Formula	Case	Theory	Remark	Desorption energy of the etching product [eV]
m-ZrO₂(1̄11) fluorinated to 18.0 F per nm²	reaction Zr(CF3COO)2* + 2 F* → Zr vacancy + ZrF2(CF3COO)2(g) at a top Zr atom (originally bonded to 6 F; already out on the surface, 6.4 Å from its lattice site), rebuilt surface, 1.33 nm² simulation cell	RPBE//r2SCAN+rVV10	not checked against measurements; the surface has many rebuilt forms, and lower ones may exist; the surface is metastable, as it has a lower form	0.55
fluorinated (110)-oriented rutile SnO₂ with a surface fluorine concentration of 9.3 atoms nm⁻²	reaction Sn(CF3COO)4* → Sn vacancy + Sn(CF3COO)4(g) at a top Sn atom (originally bonded to 5 O and 1 F), 1.29 nm² supercell	r2SCAN+rVV10	not checked against measurements; a state may be metastable; sensitive to the slab's thickness	3.45
amorphous ZrF4	reaction Zr(C2H5)2* + 2 F* → Zr vacancy + ZrF2(C2H5)2(g) at a top Zr atom (originally bonded to 6 F), 1.39 nm² cell	HSE06-D3(BJ)//r2SCAN+rVV10	not checked against measurements; one site of one small amorphous model	2.95